Within ωB97X-D3(BJ), gaseous Ti(NMe2)(OH)2 (name: (dimethylamido)dihydroxotitanium) is found to have a ZPE of 2.922 eV.
An O atom (bonded to 2 Ga and 1 Zn; 2.76 Å from the defect) at an O vacancy holding one H (charge -1; as H on metal; the missing O was bonded to 2 In and 1 Ga; nearest metals Ga at 1.7 Å, In at 1.9 Å, Ga at 3.3 Å, Zn at 3.6 Å and In at 3.7 Å) in amorphous InGaZnO4 of low density (4.75 g/cm³) was studied in r²SCAN (remark: not checked against measurements; a learned potential made the glass; it may ionize in a larger cell; metals trap two of the electrons, and in HSE06 such forms are almost never as stable as charge +1; without the cell's charged background, about 0.2 eV higher per unit of positive charge; with the core hole its sign may differ), where its initial-state O 1s core-level shift (CLS) from the mean O binding energy in the defect-free film equals 0.00 eV and its initial-state contribution to the O 1s binding energy shift, referenced to the same atom with no defect present equals -0.22 eV.
N_O in amorphous In-Ga-Zn-O (In:Ga:Zn = 3:2:1) (at an O site originally bonded to Ga at 1.85 Å, Ga at 1.88 Å, In at 2.20 Å) was studied in r²SCAN (remark: a learned potential made the glass; not checked against measurements, and a related check on crystals missed; a single hole may be bound too weakly; one site in one model), where its effective two-electron correlation energy (U_eff) equals 0.60 eV.
Within r2SCAN+rVV10, a substrate-free HfO$_{2}$ film 8 cation layers thick, cut parallel to the (110) plane of the monoclinic P21/c crystal (with 1 × (O replaced by 2 F) on each face per 38 Å² cell) (remark: not checked against measurements; the k-mesh can miss a band edge) is found to have an average ionization potential of the two surfaces of 8.38 eV, an electron affinity referenced to the mean vacuum level of the two surfaces of 3.77 eV and a computed electronic band gap (counting any surface states) of 4.60 eV.
O-precovered Mo(110) (11.4 O per nm²) with adsorbed Mo(CO)3 (1.75 nm² surface supercell) was studied in rev-vdW-DF2 (remark: this method missed its lab check on clean surfaces; the layer rearranges into a higher form than its reference, and a lower one may exist; the layer has a lower arrangement that the search missed; the clean surface's cell may differ in width), where its coverage-induced change in adsorption energy from the clean surface (positive if weaker) equals 2.91 eV.
Within HSE06 on r2SCAN+rVV10 geometries, the hexagonal 4H polymorph of SrZrO$_{3}$ (stress-free) (remark: not checked against measurements; the 4H hexagonal cell's phonons weren't tested) is found to have a total energy referenced to the perovskite polymorph of 573.5 meV per formula unit.
A $\mathrm{Ge_{Te}}$ center in ZnTe (No. 216) was studied in r2SCAN+rVV10 (remark: the spin is unsure), where its number of unpaired spins in charge state +1 equals 1, its number of unpaired spins in charge state -1 equals 1, its number of unpaired spins in charge state -2 equals 0.0 and its Ge site-projected magnetic moment inside the PAW augmentation sphere, defect charge +1 equals 0.19 μ_B.
The reaction Ru(EtCp)(NC4H4) → Ru(EtCp)* + NC4H4* (Ru(EtCp)(NC4H4) = (ethylcyclopentadienyl)(pyrrolyl)ruthenium) on Cu(111) (clean surface) (0.88 nm² cell, gas at 10 Pa) was studied in transition-state theory on rev-vdW-DF2//r2SCAN+rVV10 (remark: this method missed its lab check on sticking probabilities; a lower, reacted state exists; crowded by its periodic images), where its log10 of the first-order rate constant for reaction of the adsorbed species, in s⁻¹, at 250 °C equals 0.6.
the gas-phase dissociation Rh(hfac)(C2H4)2⁻ → Rh(hfac)(C2H4)⁻ + C2H4 (hfac: hexafluoroacetylacetonato) was studied in ωB97M-V//ωB97X-D3(BJ) (remark: not checked against measurements), where its dissociation energy at 0 K equals 1.38 eV.
Within r2SCAN+rVV10//rev-vdW-DF2, the step NH$_{3}$* + Cl* → NH$_{2}$* + HCl* on Al$_{3}$Ta(110) with Al termination (remark: not checked against measurements) is found to have a ΔE of reaction with adsorbates at infinite separation of 1.07 eV.
vapor-phase Sc(SiH$_{3}$)Cl$_{2}$ splitting into neutral ScCl$_{2}$ and SiH$_{3}$ fragments was studied in r2SCAN-D4//ωB97X-D3(BJ) (remark: not checked against measurements), where its energy required to break the bond at T = 0 K equals 2.32 eV.
Within LDA, polar orthorhombic (Pca21) Hf0.5Zr0.5O2 with Al on 6.25% of the cation sites and Ta on 6.25% of the cation sites (stress-free, one quasi-random Hf14Zr14Al2Ta2O64 cell, uniform polarization reversal with the polar and spacer layers swapping roles) (remark: not checked against measurements) is found to have an energy difference between the reversed and initial states at fixed dopant positions of 9.5 meV per formula unit and a spontaneous polarisation along c, taken as half the switched charge of 52.3 μC/cm2.